Q: What does HSE06 hybrid DFT give for NiCo2W in #139?
A: The formation energy is 0.4 eV per atom.

Task: estimate the MACE-MPA-0 (machine-learned potential) result for Ti3HfN4 in #139.
Answer: formation energy -1.8 eV per atom

Q: What does AM05 give for AgMgCsS2 in #67?
A: The formation energy is -1.1 eV per atom.

Q: What does r2SCAN meta-GGA give for Ba2Zn2SiAl in #187?
A: The formation energy is -0.3 eV per atom.

Q: What does MS1 give for BeCd4S5 in #119 (remark: doubtful: it includes the strain energy of another functional's geometry)?
A: The formation energy is -0.7 eV per atom.

Q: What does HSE06 hybrid DFT give for TiYLa2 in #47 (remark: doubtful: it includes the strain energy of another functional's geometry)?
A: The formation energy is 0.3 eV per atom.

Task: estimate the r2SCAN meta-GGA result for TaLa3O7 in #20.
Answer: formation energy -3.6 eV per atom

Q: What does DFT-LDA give for Bi4P2Se3 in #164?
A: The formation energy is -0.1 eV per atom.